Calculated properties

Compound & Symmetry & Case & Theory & Result & experiment \\
\hline
Cd3BeS4(010) surface & Pmn2_1 & - & r²SCAN+rVV10 & surface formation energy 0.56 J/m^2 & - \\
Ag3PbF6 & R-3 & (10-14) surface & r²SCAN & surface formation energy 0.24 J/m^2 & - \\
Sc7Al3(121) surface & Immm & - & r²SCAN & work function φ 3.67 eV & - \\
zinc blende GeSi & F-43m & - & r²SCANh & calculated E_g (direct) 2.70 eV; ρ 3.95 g cm⁻³; E_compound − E_competing phases 11 meV/atom & - \\
chalcopyrite CdSnAs2 & I-42d & - & r²SCAN+rVV10 & G-modulus 25 GPa; elastic modulus 66 GPa & Young's modulus 75.3 GPa \\
Cd2SiO4 & R-3 & - & HSE06 & V/N 15.4 Å³ per atom & - \\
Li5Sr2Al5 & Pmmm & - & r²SCAN+rVV10 & ρ 2.17 g cm⁻³; E_compound − E_competing phases 95 meV/atom; cohesive energy 2.67 eV per atom; DOS(E_F) 0.35 per eV per atom & - \\
CdIn4I6(100) surface & P4/mnc & - & r²SCAN & surface formation energy 0.11 J/m^2 & - \\